First-principles data

Zn3Ga2Cr12S24 (I-4m2) (at 600 K) was studied in r2SCAN, where its phonon frequency below which 50% of the heat is carried for a grain size of 100 nm equals 70 cm^-1 and its phonon frequency below which 90% of the heat is carried for a grain size of 100 nm equals 144 cm^-1.

Within HSE06, BeF12Li6Zr (I41/amd, #141) is found to have an optical permittivity ε_opt of 2.04, a refr. index of 1.43, a birefringence of 0.005, a sub-bandgap reflectance of 0.031 and an electronic dipole polarizability of 12.1 Å³ per formula unit.

Ba2TaMoN5 (Cmc21) was studied in r2SCAN, where its mass-specific isochoric heat capacity at 298 K equals 0.280 J/(g K).

Within r2SCAN, Na2O4Se (Fddd, #70) is found to have a formation energy from the elements of -1.49 eV atom⁻¹. Measurements on Na2O4Se (Fddd) find a formation enthalpy of -258 kcal/mol (298 K).